First-principles data

| formula | symmetry | system | functional | remark | E_surf [J/m2] |
|---|---|---|---|---|---|
| TiNb6Al | R-3m | (10-10) surface | DFT-PBEsol | - | 2.49 |
| HfZrO | P21/c | (011) surface | DFT-r2SCAN | - | 1.80 |
| BeNb2O4 | P63/mmc | (10-10) surface | DFT-r2SCAN | - | 1.56 |
| CsTlBr3 (2 1 0) surface | Fm-3m | - | r²SCAN+rVV10 | - | 0.22 |
| Mg5Pd5Sb (0001) surface | R3m | - | r²SCAN+rVV10 | - | 0.81 |
| Cs2AgGaBr4Cl2 (1 1 2) surface | I4/mmm | - | r²SCAN+rVV10 | - | 0.24 |
| LiGaS2 | I-42d | (110) surface | r²SCAN+rVV10 | - | 0.69 |
| BaAl2Sb4 (2 0 -1) surface | C2/m | - | r²SCAN+rVV10 | - | 0.37 |
| LaSeS (1 0 0) surface | P21/c | - | DFT-r2SCAN | - | 0.62 |
| MgCrCo2P2 (1 0 -1) surface | P21/m | - | DFT-r2SCAN | - | 1.48 |
| Sc3CS2 | C2/m | (131) surface | DFT-r2SCAN | - | 0.88 |
| Cu2CdGeTe3S (0 1 0) surface | Cm | - | r²SCAN+rVV10 | - | 0.61 |
| HfCl (1 0 1) surface | P4/nmm | - | r²SCAN+D4 | perhaps lowered by a distortion | 0.29 |
| InAlO3 | R3c | (11-20) surface | DFT-r2SCAN | - | 1.52 |
| Zr3N4 | Pnma | (100) surface | DFT-r2SCAN | - | 1.59 |
| ZnInAlGeN4 | I-4 | (001) surface | DFT-r2SCAN | - | 2.33 |
| CaRh2Si2 (1 0 5) surface | I4/mmm | - | DFT-PBEsol | - | 1.56 |
| Cu2Ta4O11 (1 0 0) surface | C2/c | - | r²SCAN+U | - | 1.05 |
| NaAl(CN2)2 (0 1 0) surface | C2/m | - | DFT-r2SCAN | - | 0.33 |
| ScBC (10-12) surface | P63/mmc | - | DFT-r2SCAN | - | 1.94 |
| Er2SnS5 (0 1 0) surface | Imm2 | - | DFT-r2SCAN | - | 0.12 |
| RbTiF5 | Imma | (101) surface | DFT-r2SCAN | - | 0.17 |
| MgIn4Se7 (1 0 -1) surface | P21 | - | DFT-r2SCAN | - | 0.42 |
| LaOSe (1 1 1) surface | Cmce | - | DFT-r2SCAN | - | 0.71 |